{"formula": "In1 O4 Sc1 Zn1", "sg": "Imma", "xc": "r2SCAN", "conduction-band effective mass [m₀]": 0.31}